Computed values

r²SCAN+rVV10 predicts that TiCl4 (P21/c) has an elastic constant (C11) of 15.5 GPa, an elastic constant (C12) of 4.7 GPa, an elastic constant (C13) of 4.3 GPa, an elastic constant (C22) of 15.3 GPa, an elastic constant (C23) of 5.3 GPa and an elastic constant (C33) of 14.9 GPa.
r²SCAN+rVV10 gives SrNb3Se6 (P63/mcm) a unscreened plasma energy of free electrons of 1.94 eV, a least unscreened plasma energy over polarisations of 1.18 eV, a lowest plasmon of 0.67 eV, a width of clear window above plasmon of 1.03 eV, a sunlight absorbed by an opaque piece of 69 % and a daylight through a 10 nm film of 37 %.